Within r2SCAN+rVV10, CoAsTe [Pmn21] is found to have an electronic DOS in a window of about ±0.2 eV centered on the Fermi energy of 0.214 states/eV per atom.

Ti4C3N [Cmmm] was studied in r2SCAN+SOC, where its electronic DOS in a window of about ±0.2 eV centered on the Fermi energy equals 0.209 states/eV per atom.

Within PBEsol, CsK2TlCl4 [P2/m] ((001) biaxial strain, ε = +2.4%) is found to have an average volume per atom of 33.9 Å^3/atom.

Within PET-OMat-S (machine-learned potential), Ti8In [I4/mmm] (remark: without LO-TO splitting) is found to have a maximum zone-center phonon frequency (no LO-TO splitting) of 256 cm^-1.

Within optB86b-vdW, CdAlSbS [R3m] is found to have a theoretical band gap of 0.20 eV.

BaTaNbO6 [Cm] was studied in MACE-MPA-0 (machine-learned potential), where its G_VRH equals 39.38 GPa, its VRH-averaged elastic modulus E equals 101.7 GPa, its polycrystalline Poisson's ratio ν (Hill average) equals 0.291, its vL (polycrystal) equals 4.820 km/s, its vt (polycrystal) equals 2.617 km/s and its elastic-constant Debye temperature TD equals 343.0 K.

Within PET-OMAD-S (machine-learned potential), CuGa3Sb2Te2 [P-4m2] (remark: without LO-TO splitting) is found to have a maximum zone-center phonon frequency (no LO-TO splitting) of 222 cm^-1.

PtIr2Cu [P4/mmm] was studied in PBEsol, where its minimum optical phonon frequency ω_min at the Γ point (imaginary modes negative) equals 90.19 cm^-1, its phonon-limited basal-plane resistivity at 300 K equals 7.541 μΩ cm, its 300 K lattice-scattering resistivity along c equals 9.380 μΩ cm, its electron-phonon coupling constant λ equals 0.326 and its electron MFP at 300 K equals 7.785 nm.